formula	space group	functional	cell volume per atom [Å^3/atom]
orthorhombic MoW3	Cmcm, #63	DFT-PBEsol	16